Computed values

At the DFT (r2SCAN) level, GaRuCo2Sc4 in R-3m, no. 166 shows an E_form of -0.49 eV atom⁻¹.
According to DFT (r2SCAN), Pt2La2Ca3 in C2/m, no. 12 has an E_form of -0.71 eV atom⁻¹.